Simulation summary

Within HSE06 hybrid DFT, the tetragonal Sc5Se4S(100) surface in I4/m, No. 87 (8.5 Å thick film) (remark: doubtful: it includes the strain energy of another functional's geometry) is found to have a surface energy of 0.8 J/m2. the orthorhombic V3GaC(110) surface in Cmcm, No. 63 (8.5 Å thick film) was studied in r2SCAN meta-GGA, where its theoretical band gap equals 0.0 eV.